DFT (PBEsol) gives trigonal Au2O4SnSr in P-3m1 (under biaxial strain of +1.2% in the (10-10) plane) (remark: doubtful: the average over energy may be far from the value at the Fermi level itself, and can even change the other way) a density of states within about 0.2 eV of the Fermi level of 0.697 states/eV per atom.

DFT (PBEsol) gives hexagonal Pt2Si in P63/mmc (pressurized to 10 GPa) a density of states within about 0.2 eV of the Fermi level of 0.435 states/eV per atom.